Computed values

NbTi3Si2Ge2 (Pmmm) by DFT-PBE => lattice parameter a 3.641 angstrom, unit-cell edge length b 4.598 angstrom, c 7.534 angstrom, crystal density 5.767 g/cm³, average nearest-neighbor distance 2.612 angstrom, shortest Ge–neighbor distance in the first coordination shell 2.614 angstrom